Ir (Fm-3m), step edge parallel to [1-10] between (110) terraces, not reconstructed, height of one monolayer | DFT (PBEsol) (remark: not checked against measurements; not converged with the slab's thickness or the k-mesh; the unreconstructed terrace may be unstable against steps; not resolved from the numerical error) | step-step interaction coefficient A (energy per unit length A/w², terrace width w) 348 meV Å